Sc2Cu4Ga3Al (P-4m2), Ge substituting for Al, 1 in 4
functional: r2SCAN+rVV10
mean density of states in a window of roughly ±0.4 eV centred on E_F: 0.457 states/eV per atom

Cu3ZnTe4 (P-43m)
functional: LDA+U
mean density of states in a window of roughly ±0.4 eV centred on E_F: 0.575 states/eV per atom